Simulation summary

GdMn2Si2 [I4/mmm, #139] by DFT-r2SCAN → electronic density of states near the Fermi level (within about 0.2 eV) 0.599 states/eV per atom, spin polarisation near the Fermi level -30.74 %, maximum spin magnetic moment on a single atom 6.776 μB
η-AuSn4 [Ccce, #68], orthorhombic Aea2 starting geometry by TM → electronic density of states near the Fermi level (within about 0.2 eV) 0.440 states/eV per atom, ΔE (vs. Ccce phase) -0.060 meV atom⁻¹
FeNi5 [Cmmm, #65] by DFT-PBEsol → electronic density of states near the Fermi level (within about 0.2 eV) 0.969 states/eV per atom, spin polarisation near the Fermi level -67.11 %, maximum spin magnetic moment on a single atom 2.764 μB
Ru2Si [Fm-3m, #225] by AM05 → electronic density of states near the Fermi level (within about 0.2 eV) 1.129 states/eV per atom, average electron speed at the Fermi level 4.963 10⁵ m/s
HfNi2Al5 [I4/mmm], -3% biaxial strain in the (001) plane by optB88-vdW → electronic density of states near the Fermi level (within about 0.2 eV) 0.277 states/eV per atom, energy relative to the unstrained structure 19.60 meV atom⁻¹, mean in-plane normal stress in the tension-positive convention -7.635 GPa
PdPt4 [C2/m, #12], at 4 GPa by DFT-r2SCAN → electronic density of states near the Fermi level (within about 0.2 eV) 1.758 states/eV per atom
Fe2CoCuB4 [Imm2], -2.4% uniaxial strain along [100] by DFT-PBEsol → electronic density of states near the Fermi level (within about 0.2 eV) 0.546 states/eV per atom, spin polarisation near the Fermi level -38.78 %, maximum spin magnetic moment on a single atom 0.820 μB, energy relative to the unstrained structure 3.815 meV atom⁻¹, axial stress under uniaxial loading (tensile positive) -6.109 GPa
VTe3 [Cmcm], at 1 GPa by rev-vdW-DF2 → electronic density of states near the Fermi level (within about 0.2 eV) 0.525 states/eV per atom
Na2PbSnO4 [P-6m2, #187] by DFT-PBEsol → electronic density of states near the Fermi level (within about 0.2 eV) 0.106 states/eV per atom
TaAu5 [P4/mmm, #123], ε_[100] = +1.5%, uniaxial by DFT-PBEsol → electronic density of states near the Fermi level (within about 0.2 eV) 0.443 states/eV per atom, energy relative to the unstrained structure 1.247 meV atom⁻¹, axial stress under uniaxial loading (tensile positive) 1.568 GPa
Fe3Pd4 [C2/m, #12] by DFT-r2SCAN → electronic density of states near the Fermi level (within about 0.2 eV) 0.567 states/eV per atom, spin polarisation near the Fermi level -57.52 %, G_VRH 51.29 GPa, Young's modulus (Voigt–Reuss–Hill average) 140.2 GPa, maximum spin magnetic moment on a single atom 3.302 μB, VRH Poisson's ratio 0.367
AlWTiHf2N5 [Imm2, #44] by WC → electronic density of states near the Fermi level (within about 0.2 eV) 0.371 states/eV per atom
layered lithium nickelate [R-3m, #166] by TPSS → electronic density of states near the Fermi level (within about 0.2 eV) 0.559 states/eV per atom, average electron speed at the Fermi level 1.722 10⁵ m/s, spin polarisation near the Fermi level 100 %, maximum spin magnetic moment on a single atom 0.819 μB
CTi2 [P-3m1, #164] by r2SCAN+rVV10 → electronic density of states near the Fermi level (within about 0.2 eV) 0.709 states/eV per atom, average electron speed at the Fermi level 2.720 10⁵ m/s
VSn2Se6 [C2/m, #12] by r2SCAN+D3(BJ) → electronic density of states near the Fermi level (within about 0.2 eV) 0.326 states/eV per atom, spin polarisation near the Fermi level 72.51 %, maximum spin magnetic moment on a single atom 1.448 μB
CrCo2Ge [P4/mmm, #123] by PBEsol+SOC → electronic density of states near the Fermi level (within about 0.2 eV) 0.504 states/eV per atom, maximum spin magnetic moment on a single atom 2.065 μB, highest atom-resolved orbital moment m_L in absolute value 0.020 μB
CaRhFeAsP [Imm2, #44], [010]–[001] shear strain: +2.25% by MS2 → electronic density of states near the Fermi level (within about 0.2 eV) 0.400 states/eV per atom
Mg2Ni2Si3 [C2/m] by SCAN → electronic density of states near the Fermi level (within about 0.2 eV) 0.282 states/eV per atom
mercuric telluride [P63/mmc, #194], at 1 GPa by vdW-DF2 → electronic density of states near the Fermi level (within about 0.2 eV) 0.671 states/eV per atom
Zr2Se3 [R-3, #148] by DFT-r2SCAN → electronic density of states near the Fermi level (within about 0.2 eV) 0.422 states/eV per atom
Zr2NbSi2 [P4/mbm, #127], ε_[110] = -2.4%, uniaxial by SG4 → electronic density of states near the Fermi level (within about 0.2 eV) 0.410 states/eV per atom, energy relative to the unstrained structure 9.064 meV atom⁻¹, axial stress under uniaxial loading (tensile positive) -6.795 GPa
WB [I41/amd], on the lattice of MnB by HISS → electronic density of states near the Fermi level (within about 0.2 eV) 0.217 states/eV per atom
dinickel boride [I4/mcm, #140], ε_[001] = +0.5%, uniaxial by mBEEF → electronic density of states near the Fermi level (within about 0.2 eV) 0.562 states/eV per atom
Ti2MnFePd2Al2 [P-4m2, #115] by DFT (LDA) → electronic density of states near the Fermi level (within about 0.2 eV) 0.594 states/eV per atom, spin polarisation near the Fermi level 5.12 %, maximum spin magnetic moment on a single atom 0.292 μB
La4As2SSe2 [C2/m, #12], uniaxial [010] strain of +2%, laterally clamped by DFT-r2SCAN → electronic density of states near the Fermi level (within about 0.2 eV) 0.303 states/eV per atom, energy relative to the unstrained structure 3.204 meV atom⁻¹, axial stress under uniaxial loading (tensile positive) 1.804 GPa
BaRhWO6 [P312] by LDA+SOC → electronic density of states near the Fermi level (within about 0.2 eV) 0.615 states/eV per atom, maximum spin magnetic moment on a single atom 0.509 μB, highest atom-resolved orbital moment m_L in absolute value 0.051 μB
PdPbI6 [R-3m, #166], (0001) in-plane biaxial strain of +1.5%, no out-of-plane cell relaxation by DFT-r2SCAN (remark: doubtful: the k-mesh, or the interpolation on it, may be too coarse) → electronic density of states near the Fermi level (within about 0.2 eV) 0.409 states/eV per atom
palladium metaarsenate [P-31m, #162], -0.5% equibiaxial strain in (10-10) by DFT-r2SCAN → electronic density of states near the Fermi level (within about 0.2 eV) 0.439 states/eV per atom, energy relative to the unstrained structure 0.524 meV atom⁻¹, mean in-plane normal stress in the tension-positive convention -1.251 GPa
V5Ru3 [P4/mmm, #123], +1.5% equibiaxial strain in (001) by rVV10 → electronic density of states near the Fermi level (within about 0.2 eV) 1.187 states/eV per atom, energy relative to the unstrained structure 7.412 meV atom⁻¹, mean in-plane normal stress in the tension-positive convention 5.756 GPa
ScP [P-6m2], -1.5% uniaxial strain along [11-20] by mTASK → electronic density of states near the Fermi level (within about 0.2 eV) 0.037 states/eV per atom
Sc2SnSe [Cmcm, #63] by SOGGA11 → electronic density of states near the Fermi level (within about 0.2 eV) 0.524 states/eV per atom
Co5Cu4 [I4/mmm, #139] by rSCAN → electronic density of states near the Fermi level (within about 0.2 eV) 0.623 states/eV per atom, spin polarisation near the Fermi level -58.96 %, maximum spin magnetic moment on a single atom 1.906 μB